DFT results

We ran DFT-r2SCAN on AlIrO4 (space group Cmmm) and found that its mean Al Bader volume is 3.3 Å^3, its mean Ir Bader volume is 11.0 Å^3 and its mean O Bader volume is 11.2 Å^3. We ran DFT-r2SCAN on Sr2Cu2Ga (space group Immm) and found that its distance between the nearest copper and gallium atoms is 2.51 Å and its distance between the nearest strontium and copper atoms is 3.24 Å. When KBaVO4 (space group Pnma) is calculated with DFT-r2SCAN, the principal EFG component Vzz at the K site is 0.89 ×10²¹ V/m², the asymmetry parameter of the electric field gradient at K is 0.24, the K quadrupolar coupling magnitude is 1.29 MHz, the max. NQR freq. (K) is 0.652 MHz, the principal EFG component Vzz at the Ba site is -11.6 ×10²¹ V/m² and the asymmetry parameter of the electric field gradient at Ba is 0.80. We ran DFT-r2SCAN on K3LuO6Sb2 (space group P-3m1) and found that its electron effective mass in the ab plane is 0.66 m_0 and its electron effective mass along c is 0.95 m_0.